{"formula": "MgNa2SeS", "sg": "I212121", "xc": "PBE0", "remark": "doubtful: it includes the strain energy of another functional's geometry", "excess enthalpy over a mechanical mixture of P-4m2 Na2MgSe2 and P-4m2 Na2MgS2 [meV/atom]": 0.856}